gas-phase AsH3⁺ formation via e⁻ + ZnCl2(AsH3) → ZnCl2 + AsH3⁺ + 2e⁻; CCSD(T)//ωB97X-D3(BJ) (remark: not checked against measurements); 0 K thermochemical limit for the reaction: 9.98 eV
P21/c Hf0.5Zr0.5O2 with 3.12% of the cations replaced by La and 3.12% by Ta, fully relaxed, single Hf15Zr15LaTaO64 SQS; r2SCAN (remark: not checked against measurements); shortest cell edge in the pseudocubic setting: 5.150 Å; median of the three pseudocubic lattice parameters: 5.217 Å; longest pseudocubic lattice parameter: 5.321 Å